Simulation summary

| Compound | Space group | Functional | Bulk modulus [GPa] |
|---|---|---|---|
| Li₂TlP | Fm3̄m, no. 225 | MACE-MPA-0 (machine-learned potential) | 48 |